Calculations on BeAg2PbTe3Se in P1 with PBEsol yield a theoretical band gap of 0.00 eV. Calculations on Cu2NiIn in P4/mmm with PBEsol+SOC yield a density of states within about 0.2 eV of the Fermi level of 0.485 states/eV per atom. With N12, we obtain for HfCuNi3Zn in R3m a volume of 12.6 Å³/atom. With HISS, we obtain for ScInAl2O6 in P-3m1 a mean electron effective mass of 0.48 m_e. With HSE06+D3(BJ), we obtain for HfSSe in P3m1 (at 1.5 GPa) a theoretical band gap of 0.78 eV. Calculations on MgZn3Se2Te2 in P3m1 with evGW0@r2SCAN yield a theoretical smallest direct gap of 1.851 eV. With r2SCAN, we obtain for zinc-blende ZnS in F-43m a lattice constant a of 5.389 Å, a density of 4.135 g/cm³, a mean distance to the nearest neighbour of 2.334 Å and a mean distance from Zn to its 4 nearest neighbours of 2.334 Å. In the lab, ZnS (F-43m) shows a = 5.41 Å (cubic, 300 K) and a density of 4.08 g/cm³ (cubic). With PBEsol, we obtain for Na2N3Br in P4/mbm a theoretical smallest direct gap of 3.014 eV. Calculations on BaAu2Sn2 in P2_1/m with HSE06 yield a formation energy of -0.61 eV/atom. With PBEsol, we obtain for Nb2AuC in R-3m an elastic Debye temperature of 388.2 K. With r2SCAN, we obtain for InAlGe2 in P4/mmm a resistivity times mean free path, ρλ (in the basal plane) of 6.862 10⁻¹⁶ Ω m² and a resistivity times mean free path, ρλ (along c) of 17.36 10⁻¹⁶ Ω m². With HSE06, we obtain for YInS2 in R-3m a mean electron effective mass of 0.91 m_e. With HISS, we obtain for Al3N2As in I-4m2 (in the unit cell of Al3N2P) (remark: doubtful) a theoretical smallest direct gap of 1.266 eV. With LDA, we obtain for ordered Hf0.5Zr0.5Pd2 in Cmmm (remark: doubtful: it includes the strain energy of another functional's geometry) an energy of mixing from HfPd2 and ZrPd2 in the I4/mmm structure of 0.095 meV/atom. With PBEsol, we obtain for ordered Sc0.625Ga0.375N in R-3m (remark: doubtful) a lattice thermal conductivity along the c axis at 300 K of 7.415 W/(m K). With TPSS, we obtain for Li2CdGeSe2Te2 in C2 a theoretical smallest direct gap of 1.146 eV.